SnGeO4 [P-421m], Ag substituting for Sn, 1 in 4 by DFT-PBEsol → substitution energy 6.21 eV
WMoS$_{2}$Se$_{2}$ [P3m1, #156], point defect As$_\text{S}$ (next to 3 W), 1/8 substitution by PBE+D3(BJ) → substitution energy 2.06 eV
Hf$_{2}$Ta$_{3}$NbN$_{6}$ [P-6m2, #187], point defect W$_\text{Nb}$, 1/4 substitution by DFT-PBEsol → substitution energy 2.13 eV
kotulskite (PdTe) [P63/mmc], Ag substituting for Pd, 1 in 16 by r²SCAN+rVV10 (remark: doubtful: it includes the strain energy of another functional's geometry) → substitution energy 0.71 eV
Pb$_{2}$TeS [R-3m, #166], point defect B$_\text{S}$, 1/7 substitution by DFT-PBEsol → substitution energy 4.93 eV
WMo$_{3}$Se$_{2}$Te$_{6}$ [P3m1, #156], point defect As$_\text{Te}$ (site 4 of 6), 1/18 substitution by DFT (LDA) (remark: doubtful: it includes the strain energy of another functional's geometry) → substitution energy 0.49 eV
Pt$_{3}$PdSi$_{4}$ [Pm, #6], point defect Ni$_\text{Pt}$ (site 2 of 3), 1/12 substitution by DFT-PBEsol → substitution energy 0.34 eV
InGa$_{3}$O$_{6}$ [R3, #146], point defect Cd$_\text{Ga}$ (site 2 of 3), 1/12 substitution by DFT (LDA) → substitution energy 4.12 eV
InGa3Sb4 [R3m], Sn substituting for Ga (site 2 of 3), 1 in 12 by DFT-PBE (remark: doubtful: it includes the strain energy of another functional's geometry) → substitution energy 0.47 eV
InGaPAs [Pmm2], Pb substituting for In, under -1% of biaxial strain in the (001) plane ({001} on the underlying tetragonal axes), 1 in 8 by DFT-PBE (remark: doubtful) → substitution energy 1.42 eV
NiAl (nickel monoaluminide) [R-3m, #166], point defect Pt$_\text{Ni}$, +1.6% (0001) biaxial strain ({111} of the parent cubic lattice), 1 out of 16 replaced by DFT-PBE → substitution energy -0.89 eV
TiGeSi [F222, #22], point defect Sn$_\text{Si}$, 1/12 substitution by DFT-PBEsol → substitution energy 0.94 eV
PtAuSn$_{4}$ [R-3m, #166], point defect Bi$_\text{Sn}$ (10-fold site), 1/16 substitution by DFT-PBE → substitution energy 0.40 eV
Cd$_{3}$Zn$_{3}$S$_{5}$Te [P3m1, #156], point defect Cu$_\text{Zn}$ (site 1 of 3), 1/9 substitution by DFT-PBE (remark: doubtful) → substitution energy 1.56 eV
Ga$_{2}$CS [R3m, #160], point defect As$_\text{S}$, 1/7 substitution by DFT (LDA) (remark: doubtful: it includes the strain energy of another functional's geometry) → substitution energy 1.81 eV
Al2 Ga1 In1 O6 [R3], Mg at the Al position (Mg(Al)) (site 2 of 2), 1 out of 8 by DFT-PBE → substitution energy 3.03 eV